Simulation summary

1. hydroxylated m-ZrO2(-111) slab carrying 4.5 bridging OH per nm², reaction O-H* + Ru(EtCp)2 → O-Ru(EtCp)* + EtCpH (Ru(EtCp)2 = bis(ethylcyclopentadienyl)ruthenium) at a full inhibitor layer of acetylacetone (enol) (bound by Hacac + OH* → C5H7O2* + H2O; 3.0 per nm²), less one molecule per cell,, surface cell area 1.33 nm², p = 10 Pa: transition-state theory on ωB97M-V//r²SCAN+rVV10 (remark: not checked against measurements; no saddle was found; the products lie above the transition state; the reference layer relaxed to a lower form; with estimated vibrations) log10 of the net rate per site in s⁻¹, ignoring competing reactions (150 °C) -17.2, log10 of the net rate per site in s⁻¹, ignoring competing reactions (250 °C) -14.2, log10 of the net rate per site in s⁻¹, ignoring competing reactions (350 °C) -12.2
2. aqueous equilibrium [GeF3]⁻ + F⁻ ⇌ [GeF4]²⁻: PBE0-D3(BJ)/SMD//B3LYP-D4 with no outer waters (remark: the same calculation in ωB97M-V/SMD missed its lab check; the method's mean absolute error on like measurements is 8.8 log units) log10 of the binding constant at 25 °C -3.1
3. HfZrO4 (space group Cmmm), As on Zr's site: r²SCAN with HSE06 band edges (remark: the host's gap may be too narrow; this method missed its lab check) transition level above valence band (+1/-1) 2.70 eV, transition level below conduction band (+1/-1) 2.60 eV
4. decomposition of adsorbed Al(CH2CHCH2)(C2H5) to adsorbed Al(C2H5) and adsorbed CH2CHCH2 on Al/Co-terminated CoAl(110): RPBE//rev-vdW-DF2 activation barrier from the adsorbed reactant 0.26 eV